DFT results

compound  symmetry  system  method  remark  result
diamond cubic silicon  No. 227  pair made of the H interstitial and the O interstitial (Hᵢ–Oᵢ), charge -1, Cs symmetry, local vibrational mode: the 5th highest of 5, mostly of atoms other than the defect's H and O  r²SCAN  -  harmonic vibrational frequency 550 1/cm; harmonic wavenumber after ¹⁶O → ¹⁸O isotopic substitution of the defect's oxygen 549 1/cm
HfO2  Pca21  interstitial H, charge +1, C1 symmetry, local vibrational mode: the 3rd highest of 3, a bend or wag of H across its bond to O  RPBE at r2SCAN's lattice  may lie within the host's longitudinal optical band  harmonic vibrational frequency 797 1/cm
quartz (silica)  No. 154  pair made of a C-for-Si substitution and a Ga-for-Si substitution (CSi–GaSi), charge -1, C1 symmetry, local vibrational mode: the highest of 5, mainly a stretch of O-C  HSE06 at r2SCAN's lattice  its lab check passed, but had no case like this; may lie within the host's longitudinal optical band  harmonic vibrational frequency 1275 1/cm
β-phase Si₃N₄ (0001) surface with areal densities of 6.0 NH₂/nm² and 6.0 NH/nm²  -  band of the bend of NH bonded to two Si (the lower in wavenumber of 2 such; one mode per cell) at the reacting site after the step N-H* + SiH2I2 → N-SiH2I* + HI, 1.5 nm² cell  GGA-PBEsol  such values missed their lab check in r2SCAN+rVV10; the product may have lower forms  harmonic frequency 959 1/cm